DFT results

At the optB88-vdW//rev-vdW-DF2 level, Mo(PF₃)₆* on Si-terminated tetragonal MoSi₂(112) with Mo* preadsorbed at 19.4 nm⁻² (1.65 nm² cell) (remark: the same calculation in rev-vdW-DF2 missed its lab check on clean surfaces) shows an adsorption energy E_ads (negative = bound) of -1.00 eV.

According to RPBE//rev-vdW-DF2, the reaction Ru(dmbd)(CO)3* → Ru(dmbd)(CO)2* + CO* on Ru(10-15) precovered with 5.9 NH per nm² (1.69 nm² cell, dmbd: 2,3-dimethylbutadiene) (remark: the barrier may be far too high, as the path may not begin at the reactant's lowest pose; the layer rearranges into a higher form than its reference, and a lower one may exist; the search may have missed a lower arrangement of the layer; the barrier may be far too high, as the top wasn't joined to the reactant; no saddle, as the path falls straight to the products) has a barrier along the proposed path, relative to the gas-phase reactant of -0.14 eV.

At the rev-vdW-DF2 level, the reaction HCOOH* → CHOH* + O* on Rh(211) precovered with 1.7 (EtCp) per nm² (1.78 nm² cell) (remark: this method missed its lab check on clean surfaces' barriers) shows an Ea from the adsorbed reactant of 0.85 eV and an activation energy of the reverse reaction from the separately adsorbed products of 1.20 eV.

According to HSE06 + transition-state theory with r²SCAN prefactors, interstitial H in amorphous In-W-Zn oxide (In:W:Zn = 3:1:2) (155-atom sample no. 3) (remark: a learned potential made the glass; the activation energy is too high, to judge by measurements on In-Ga-Zn oxides) has a log10 of the defect diffusion coefficient in cm²/s at 100 °C, with the Fermi level at the CBM and trapping at charge -1 of -18.3, a log10 of the defect diffusion coefficient in cm²/s at 200 °C, with the Fermi level at the CBM and trapping at charge -1 of -14.6, a log10 of the defect diffusion coefficient in cm²/s at 300 °C, with the Fermi level at the CBM and trapping at charge -1 of -12.3 and a log10 of the defect diffusion coefficient in cm²/s at 400 °C, with the Fermi level at the CBM and trapping at charge -1 of -10.7.

According to r²SCAN with HSE06 band edges, substitutional Rh on the Ga site (RhGa) in α-gallium(III) oxide [R-3c] (in the growth that favours it most, with chemical potentials relative to the elements of 0 eV for Rh and -2.83 eV for Ga) (remark: a lower state may be missing; the defect may not keep this charge in a larger cell; an unsure finite-size correction; not checked against measurements) has a formation energy (charge +4, Fermi level at VBM) of -2.68 eV.

According to r2SCAN meta-GGA, substitutional Si on the Al site at the Al-core 90° Shockley partial in aluminum arsenide [F-43m] (Burgers vector 1/6⟨112⟩, line along ⟨110⟩, glide plane (111), core structure: glide set, with the double-period reconstruction, one defect per 16.1 Å of line) (remark: this method missed its lab check in Si; includes the potential of a charged line, which depends on the cell) has a defect–dislocation binding energy at EF = EV + 0.78 eV, positive for attraction of 1.20 eV and a defect–dislocation binding energy at EF = EV + 1.29 eV, positive for attraction of 1.20 eV.

According to RPBE//rev-vdW-DF2, the decomposition of SiClF₃* into SiF₃* and Cl* over Ni/Si-terminated NiSi(010) (lattice constants ordered b < a < c) (remark: not checked against measurements) has a reaction energy with each species adsorbed separately of -0.67 eV.

According to r2SCAN meta-GGA, a Ga atom (bonded to 5 O; 3.91 Å from the defect) at an O vacancy with one H 2.2 Å away (charge -1; as H on metal; the missing O was bonded to 1 In, 1 Ga and 2 Zn; the metals nearest to the vacant site are Ga at 1.7 Å, Zn at 1.8 Å, Zn at 2.3 Å, In at 2.4 Å and Zn at 2.9 Å) in amorphous InGaZnO4 (cooled at 3 K/ps) (remark: not checked against measurements; a learned potential made the glass; metals trap two of the electrons, and in HSE06 such forms are almost never as stable as charge +1; without the cell's charged background, about 0.2 eV higher per unit of positive charge; with the core hole its sign may differ) has an initial-state Ga 1s binding energy relative to the average for gallium in the defect-free film of -0.15 eV and an initial-state chemical shift of the Ga 1s XPS binding energy from the same atom's defect-free value of -0.07 eV.

According to TASK on r²SCAN geometries, Ce_Sn-doped Zn₂SnO₄ (P₄₁₂₂) at 25% site fraction, 3.1×10²¹ Ce/cm³ (periodic array of neutral dopants, at the undoped r2SCAN lattice, no spin-orbit coupling) (remark: the same calculation in HSE06 missed its lab check; other states lie between the host-like edges) has a theoretical bandgap shift upon doping, measured between the host-like band edges of 0.304 eV.

At the RPBE//r²SCAN+rVV10 level, the reaction O-H* + InMe3 → O-InMe2* + CH4 (first ligand exchange) on α-quartz SiO₂(0001) hydroxylated with 9.7 geminal silanols per square nanometre (1.44 nm² cell) (remark: r2SCAN+rVV10 missed its lab check on barriers) shows an Ea (relative to the adsorbed state) of 0.45 eV, a transition-state energy relative to the separated reactants of 0.80 eV, a backward barrier from the adsorbed products of 1.85 eV and an overall activation energy, largest rise from any state to a later one, with desorption included of 0.80 eV.

According to HISS, near-interface V_Ga, fully strained (pseudomorphic) Al₀.₂₅Ga₀.₇₅N on GaN(0001) (3.5 Å into the Al0.25Ga0.75N from interface 2, the N face, (000-1), of GaN against Al0.25Ga0.75N, at a site bonded to 4 N) (remark: one site in one model; a metastable level in HSE06; a broken-symmetry spin state; the same calculation in HSE06 missed its lab check) has a +1/0 CTL relative to the GaN VBM of 1.35 eV.

According to r2SCAN meta-GGA, P on a lattice site (PMo) in molybdenum [Im-3m] (108-site supercell) (remark: not checked against measurements) has a formation energy difference E_f(P_i) − E_f(this site), with any replaced atom at its bulk chemical potential of 3.84 eV.